Simulation summary

epsilon-InSe
functional: vdW-DF3-opt2
shear modulus (Hill average): 14.73 GPa
Young's modulus (Hill average): 37.35 GPa
energy relative to the P63/mmc structure: -1.47 meV/atom
Poisson's ratio (Hill average): 0.268

POF (space group P21), +3.6% strain applied along the [001] axis
functional: GLLB-SC
remark: doubtful: the cell may not be fully relaxed
hole mass (harmonic mean over directions): 1.479 m_e

In2Ga4AsPSb4 (space group Cm)
functional: DFT (r2SCAN)
formation energy: -0.21 eV/atom

Cd6Se4TeS (space group C222)
functional: DFT (r2SCAN)
formation energy: -0.72 eV/atom

HfZrTiSe6 (space group P312), (0001)-plane biaxial strain: +0.5%
functional: rev-vdW-DF2
volume: 24.0 Å³/atom

MnNi7 (space group Fm-3m)
functional: hybrid DFT (HSE06)
net magnetic moment: 1.18 μB/atom

PbMg5S4Se2 (space group P3m1)
functional: BEEF-vdW
mean electron effective mass: 1.16 m_e

Rh (space group Fm-3m)
functional: AM05
density of states within about 0.2 eV of the Fermi level: 1.279 states/eV per atom
mean Fermi velocity: 6.222 10⁵ m/s

TiSb4 (space group Ibam), in the TiBi4 lattice
functional: DFT (r2SCAN)
density of states within about 0.4 eV of the Fermi level: 0.591 states/eV per atom

C7H9N (space group Fdd2)
functional: DD-r²SCANH
computed smallest direct gap: 7.170 eV

NiSb2Se6 (space group C2/m)
functional: rVV10
volume: 25.5 Å³/atom

KTaF6 (space group P42/mcm)
functional: mBJ
computed band gap: 8.19 eV

C14H12Br4 (space group P-1), at 1 GPa
functional: HSE06+D3
computed smallest direct gap: 3.578 eV
hole mass (harmonic mean over directions): 1.560 m_e

Li2UO4 (space group Cmmm)
functional: hybrid DFT (HSE06)
computed smallest direct gap: 4.038 eV

Na2CdBr4 (space group Cmmm), -0.75% strain applied along the [001] axis
functional: Hartree-Fock
computed smallest direct gap: 11.13 eV

YRh4Si6 (space group I-42m)
functional: PET-OMat-S (machine-learned potential)
elastic constant C44: 70.96 GPa
Poisson's ratio (Hill average): 0.389
longitudinal speed of sound in a polycrystal: 5.694 km/s
transverse speed of sound in a polycrystal: 2.425 km/s
elastic Debye temperature: 321.5 K

Ta2Mo4C3 (space group C2/m), C2/m configuration, 39% heteroatomic pairs
functional: DFT (PBEsol)
volume: 12.7 Å³/atom

CuAl3As2S2 (space group P-4m2)
functional: DFT (PBEsol)
mean electron effective mass: 0.20 m_e

SrNiSO6 (space group P312), (0001)-plane biaxial strain: +0.5%
functional: hybrid DFT (HSE06)
remark: doubtful
hole mass (harmonic mean over directions): 3.310 m_e

ordered GeS0.4Se0.6 (space group I4/mmm)
functional: DFT (PBEsol)
formation energy: -0.24 eV/atom

TiCoIrAg (space group P4222)
functional: r²SCAN+rVV10
remark: doubtful: it includes the strain energy of another functional's geometry
formation energy: -0.13 eV/atom

Y3Fe2B2N3 (space group I4/mmm), spins alternating (101) planes
functional: optB86b-vdW
net magnetic moment: 0.00 μB/atom

Ru4NiGe5 (space group C2/m)
functional: DFT (r2SCAN)
density of states within about 0.2 eV of the Fermi level: 0.618 states/eV per atom

V2Ru (space group I4/mmm)
functional: DFT-LDA
remark: without LO-TO splitting
highest zone-center phonon frequency: 360 cm-1